## YRuCu (Imma, no. 74), -2% equibiaxial strain in (001)
PET-OMat-S (machine-learned potential) results
remark: without LO-TO splitting
highest zone-center phonon: 258 cm-1